Simulation summary

Task: estimate the LDA result for a neutral N vacancy in BN (I-4m2) (under -2% of biaxial strain in the (001) plane, 32-atom cell, N-rich) (remark: doubtful: it includes the strain energy of another functional's geometry).
Answer: E_f 8.19 eV

Task: estimate the PBE+rVV10L result for a neutral S vacancy (site 6 of 8) in NbWMo₂S₈ (No. 1) (pure-element reservoirs, 24-atom supercell) (remark: doubtful: it includes the strain energy of another functional's geometry).
Answer: E_f 2.78 eV